First-principles data

crystal & space group & case & theory & result \\
\hline
monoclinic Li$_2$GaCrO$_4$ & P2/c & double counting: following, kelvin: 600 & PBEsol+DMFT at 600 K, paramagnetic & DMFT band gap in the paramagnetic phase 3.4 eV; largest screened local moment along one axis from paramagnetic DMFT 2.9 μB; largest single-axis instantaneous local moment from dynamical mean-field theory 3.06 μB \\
triclinic YbPSO$_7$ & P1 & - & the learned potential PET-OMATPES, at its own relaxed structure and not DFT's & equilibrium volume predicted by a machine-learned interatomic potential 15.37 A^3/atom; E$_f$ (MLIP energies, MLIP-relaxed geometries) -2.315 eV per atom; ΔE$_{MLIP}$ vs. competing phases (all phases MLIP-relaxed) 53 meV atom⁻¹ \\
monoclinic V$_3$Co$_5$Ni$_4$ & C2/m & - & r2SCAN meta-GGA & cell volume per atom 10.9 A^3/atom \\
hexagonal EuZrNbB$_6$ & P6mm & - & r2SCAN meta-GGA & formation energy from the elements -0.74 eV per atom \\
LiCuMnSe2 & P21/m & - & r2SCAN meta-GGA & magnetization M 0.00 μB/atom \\
monoclinic Ta$_7$V$_2$O$_9$ & P2/m & - & DFT (PBE) & cell volume per atom 12.2 A^3/atom \\
monoclinic RbBaTaO$_4$ & P2$_1$/m & - & HSE06 hybrid DFT & calculated bandgap energy 5.09 eV \\
trigonal Mg$_2$Hf$_5$W$_5$Rh$_6$ & P$\bar{3}$m1 & - & DFT (PBE) & magnetization M 0.00 μB/atom \\